Within r2SCAN+rVV10, Ba2Au3Si (space group Fmmm) is found to have a bulk modulus of 58 GPa.

Within r2SCAN meta-GGA, Zr3NiAs2 (space group Pnma) is found to have a root-mean-square Fermi velocity of 3.06 10⁵ m/s, a plasma frequency along a of 1.61 eV, a plasma frequency along b of 3.43 eV and a plasma frequency along c of 2.43 eV.